According to HSE06, a defect pair of the oxygen self-interstitial and silicon replacing aluminum in sapphire (alumina) (charge 0, spin 1/2, about C1 symmetry, nucleus: Al with 6 O at 1.83 to 2.06 Å, 2.31 Å from the atom with the most spin) (remark: this charge is never the stable one) has a quadrupole coupling eQVzz/h of ²⁷Al of 4.61 MHz, a field-gradient asymmetry η of 0.51, a net spin on the atom (in its Voronoi cell) of -0.008 electrons, a net s spin on the atom (in its PAW sphere) of -0.002 electrons, a net p spin on the atom (in its PAW sphere) of -0.004 electrons and a net d spin on the atom (in its PAW sphere) of -0.001 electrons.
According to DD-PBE0 on HSE06 geometries, a defect pair of titanium replacing aluminum and oxygen replacing nitrogen in 2H-aluminum nitride (charge +1, spin 1/2, about Cs symmetry, nucleus: Al with 4 N at 1.89 to 1.90 Å, 3.18 Å from the atom with the most spin, mean of 2 alike) has a quadrupole coupling eQVzz/h of ²⁷Al of 1.28 MHz and a net spin on the atom (in its Voronoi cell) of 0.004 electrons.